Simulation summary

## paraelectric barium aluminate, P_O defect (5-fold site), site fraction 1/24
PBEsol results
remark: doubtful: the run may have ended in a false, metastable or unconverged electronic or spin state
calculated gap between filled and empty levels: 0.000 eV

## hexagonal KCuSe (P63/mmc), Cu_Se⁰ defect, 24 atoms/cell
PBEsol results
remark: doubtful: the moment doesn't fit the electron count, so bands are partly filled on this k-mesh
calculated gap between filled and empty levels: 0.000 eV

## triclinic BaCrP2O7 (P-1), Au_Cr defect, site fraction 1/4
SOGGA11 results
calculated gap between filled and empty levels: 0.265 eV

## tetragonal Ba2LaRh (P4/nmm)
HSE06 results
calculated gap between filled and empty levels: 0.000 eV

## monoclinic calcium orthovanadate (C2/m), Pt_V defect, site fraction 1/8
r2SCAN+rVV10 results
calculated gap between filled and empty levels: 0.961 eV

## CoCrO4 (C2/c), Nb substituting for Cr, 1 in 6
optPBE-vdW results
calculated gap between filled and empty levels: 0.040 eV

## Sr2SnO4 (Cmce), V substituting for Sn, 1 in 4
TASK results
calculated gap between filled and empty levels: 0.801 eV

## rhombohedral Pb3Sn2Se2Te3 (R3m), Cl_Se defect (next to 6 Pb), 16.7% Cl-doped
HSE06 results
calculated gap between filled and empty levels: 0.000 eV

## monoclinic Mg2Ac4Ni2O11N (Pm), closely spaced impurity pair
HSE06 results
calculated gap between filled and empty levels: 1.453 eV
net spin moment of the cell: 2 μB
largest spin moment on one atom: 0.881 μB

## orthorhombic AgNi2GaF8 (Cmmm), Ga_Ni⁰ defect, 24 atoms/cell
HSE06 results
calculated gap between filled and empty levels: 0.129 eV
net spin moment of the cell: 5 μB
largest spin moment on one atom: 1.807 μB

## Ga4Al4PAs7 (R3), In substituting for Al (site 2 of 2), 1 in 8
r2SCAN-L results
calculated gap between filled and empty levels: 0.165 eV

## Fe2Te3Se (Pm), neutral Se vacancy, 24-atom cell
LDA results
calculated gap between filled and empty levels: 0.000 eV

## orthorhombic Na3NpO4 (Fmmm)
PBEsol+U+D4 results
calculated gap between filled and empty levels: 0.022 eV

## tetragonal Tl2MnSiSe4 (I-42m), V_Si⁰ defect, 32 atoms/cell
LDA results
remark: not the ground state
calculated gap between filled and empty levels: 0.000 eV

## monoclinic NaBiHf2O6 (C2/m), V_O⁰ defect (2-fold site), 30 atoms/cell
optPBE-vdW results
calculated gap between filled and empty levels: 1.305 eV

## orthorhombic In3AlP2Sb2 (Cmm2), Sb_Al⁰ defect, 32 atoms/cell
PBEsol results
calculated gap between filled and empty levels: 0.120 eV

## tetragonal titanium disulfide (I41/amd), Ga_Ti defect, site fraction 1/8
GFN1-xTB (tight binding) results
calculated gap between filled and empty levels: 0.000 eV

## molybdenum(VI) oxide-II (P21/m), Ge_Mo defect, site fraction 1/8
rVV10 results
calculated gap between filled and empty levels: 0.197 eV

## hexagonal yttrium fluoroselenide (P63/mmc), P_Se defect, site fraction 1/8
r2SCAN results
calculated gap between filled and empty levels: 0.000 eV

## kesterite CZTSe, Ir_Cu defect (site 1 of 2), site fraction 1/10
r2SCAN+D3(BJ)-ATM results
calculated gap between filled and empty levels: 0.000 eV

## orthorhombic Pb7Se4Te3 (Immm), V_Te⁰ defect (site 1 of 2), 28 atoms/cell
AM05 results
calculated gap between filled and empty levels: 0.019 eV

## tetragonal In4P2AsSb (P-4m2), As_P⁰ defect, 32 atoms/cell
mBEEF results
calculated gap between filled and empty levels: 0.171 eV

## monoclinic In6GaAs2Sb5 (Cm)
LDA results
calculated gap between filled and empty levels: 0.000 eV

## monoclinic MgPb3SnS5 (Cm), Bi_Pb defect (site 2 of 3), site fraction 1/9
LDA results
calculated gap between filled and empty levels: 0.000 eV